Simulation summary

Q: What does r²SCAN give for a Ga atom (bonded to 5 O; 3.99 Å from the defect) at interstitial H (charge -1; as a hydroxyl; nearest metals Ga at 2.4 Å, Ga at 2.5 Å, Ga at 2.9 Å, Ga at 3.0 Å and Ga at 3.2 Å) in amorphous gallium zinc oxide with an atomic Ga:Zn ratio of 5:1 (remark: not checked against measurements; a learned potential made the glass; metals trap two of the electrons; includes a lasting rearrangement of the glass; without the cell's charged background, about 0.2 eV higher per unit of positive charge; with the core hole its sign may differ)?
A: The initial-state Ga 1s binding-energy shift (relative to its element's mean in the defect-free film) is 0.00 eV and the initial-state Ga 1s binding-energy shift (relative to the same atom without the defect) is 0.01 eV.

Q: What does r²SCAN give for a Ga atom (bonded to 4 O; 3.20 Å from the defect) at interstitial H (charge -1; as a hydroxyl; nearest metals Ga at 2.6 Å, Ga at 2.6 Å, Ga at 2.8 Å, Ga at 2.8 Å and In at 3.0 Å) in amorphous In-Ga oxide (In:Ga = 1:5) (remark: not checked against measurements; a learned potential made the glass; the structure isn't a minimum in HSE06; metals trap two of the electrons, and in HSE06 such forms are almost never as stable as charge +1; includes a lasting rearrangement of the glass; without the cell's charged background, about 0.2 eV higher per unit of positive charge; with the core hole its sign may differ)?
A: The initial-state Ga 1s binding-energy shift (relative to its element's mean in the defect-free film) is -0.11 eV and the initial-state Ga 1s binding-energy shift (relative to the same atom without the defect) is 0.12 eV.

Q: What does r²SCAN give for a Ga atom (bonded to 4 O; 2.76 Å from the defect) at an O vacancy (charge 0; the missing O was bonded to 3 Ga; nearest metals Ga at 1.4 Å, Ga at 1.8 Å, Ga at 2.2 Å, Ga at 2.8 Å and Ga at 3.0 Å) in a-Ga₂O₃ (remark: not checked against measurements; a learned potential made the glass; with the core hole its sign may differ)?
A: The initial-state Ga 1s binding-energy shift (relative to its element's mean in the defect-free film) is 0.37 eV and the initial-state Ga 1s binding-energy shift (relative to the same atom without the defect) is 0.15 eV.

Q: What does r²SCAN give for a Ga atom (bonded to 4 O; 3.49 Å from the defect) at an O vacancy holding one H (charge -1; as H on metal; the missing O was bonded to 2 In and 2 Ga; nearest metals Ga at 1.8 Å, In at 2.4 Å, Ga at 2.5 Å, In at 3.1 Å and In at 3.3 Å) in amorphous In-Ga-Zn oxide (In:Ga:Zn = 2:3:1) (remark: not checked against measurements; a learned potential made the glass; it may ionize in a larger cell; metals trap two of the electrons, and in HSE06 such forms are almost never as stable as charge +1; without the cell's charged background, about 0.2 eV higher per unit of positive charge; with the core hole its sign may differ)?
A: The initial-state Ga 1s binding-energy shift (relative to its element's mean in the defect-free film) is 0.17 eV and the initial-state Ga 1s binding-energy shift (relative to the same atom without the defect) is -0.08 eV.

Q: What does r²SCAN give for a Ga atom (neighbours O at 1.82, 1.85, 1.89 and 1.92 Å; nearest metal Zn at 2.63 Å; 2.88 Å from the defect) at interstitial H (charge +1; as a hydroxyl; nearest metals Ga at 2.4 Å, Ga at 2.4 Å, Ga at 2.6 Å, Ga at 2.9 Å and Ga at 2.9 Å) in amorphous gallium zinc oxide with an atomic Ga:Zn ratio of 2:1 (remark: not checked against measurements; a learned potential made the glass; includes a lasting rearrangement of the glass; without the cell's charged background, about 0.2 eV higher per unit of positive charge; with the core hole its sign may differ)?
A: The initial-state Ga 1s binding-energy shift (relative to its element's mean in the defect-free film) is 0.27 eV and the initial-state Ga 1s binding-energy shift (relative to the same atom without the defect) is 0.22 eV.

Q: What does r²SCAN give for a Ga atom (bonded to 4 O; 3.19 Å from the defect) at interstitial H (charge -1; as a hydroxyl; nearest metals Ga at 2.4 Å, Ga at 2.4 Å, Ga at 2.5 Å, In at 2.6 Å and Ga at 2.8 Å) in amorphous In-Ga-Zn oxide (In:Ga:Zn = 1:4:1) (remark: not checked against measurements; a learned potential made the glass; metals trap two of the electrons, and in HSE06 such forms are almost never as stable as charge +1; includes a lasting rearrangement of the glass; without the cell's charged background, about 0.2 eV higher per unit of positive charge; with the core hole its sign may differ)?
A: The initial-state Ga 1s binding-energy shift (relative to its element's mean in the defect-free film) is -0.21 eV and the initial-state Ga 1s binding-energy shift (relative to the same atom without the defect) is 0.04 eV.

Task: estimate the r²SCAN result for a Ga atom (bonded to 4 O; 3.97 Å from the defect) at an O vacancy holding one H (charge +1; as H on metal; the missing O was bonded to 1 In and 2 Ga; nearest metals Ga at 1.7 Å, In at 2.2 Å, Ga at 2.4 Å, In at 3.2 Å and Ga at 3.6 Å) in amorphous indium gallium oxide with an atomic In:Ga ratio of 1:2 (remark: not checked against measurements; a learned potential made the glass; without the cell's charged background, about 0.2 eV higher per unit of positive charge; with the core hole its sign may differ).
Answer: initial-state Ga 1s binding-energy shift (relative to its element's mean in the defect-free film) -0.01 eV and initial-state Ga 1s binding-energy shift (relative to the same atom without the defect) 0.09 eV

Q: What does r²SCAN give for a Ga atom (bonded to 4 O; 2.61 Å from the defect) at an O vacancy (charge +2; the missing O was bonded to 3 In and 1 Ga; nearest metals In at 2.2 Å, In at 2.3 Å, In at 2.5 Å, Ga at 2.6 Å and Ga at 3.1 Å) in amorphous In-Ga-Zn-O (In:Ga:Zn = 2:1:3) (remark: not checked against measurements; a learned potential made the glass; without the cell's charged background, about 0.2 eV higher per unit of positive charge; with the core hole its sign may differ)?
A: The initial-state Ga 1s binding-energy shift (relative to its element's mean in the defect-free film) is 0.12 eV and the initial-state Ga 1s binding-energy shift (relative to the same atom without the defect) is -0.08 eV.